DFT results

a Si dangling bond (backed by two Si and one O) near the interface of HfO2/SiO2 on Si(001) (0.6 Å into the Si from interface 1, the upper (001) face of Si against SiO2, total charge 0, reaction: Si• + H2 → Si-H + H) was studied in r²SCAN+rVV10 + transition-state theory with a kT/h prefactor (remark: one path at one site in one model; the released atom ends up bonded, not free; the same calculation in HSE06 missed its lab check), where its log10 of the zero-point-corrected forward rate per second (at 125 °C) equals -0.1, its log10 of the zero-point-corrected forward rate per second (at 400 °C) equals 5.4, its log10 of the zero-point-corrected reverse rate per second (at 125 °C) equals 6.0 and its log10 of the zero-point-corrected reverse rate per second (at 400 °C) equals 9.1.